[optB88-vdW] In2TeSe, sheet (remark: doubtful): electron affinity (EA) = 3.87 eV
[r2SCAN+rVV10] molybdenum sulfide MoS2, 2D sheet, bilayer, parallel stacking, S over S: electron affinity (EA) = 4.23 eV
[PBE+rVV10L] platinum selenide PtSe2, 2D sheet, bilayer, one layer rotated by 180°, Se over deeper-lying Se (remark: doubtful): electron affinity (EA) = 4.49 eV
[PBE+D3(BJ)] BiSbSe2Te, 2D sheet, 180°-twisted bilayer, Se-on-Te stacking: electron affinity (EA) = 4.65 eV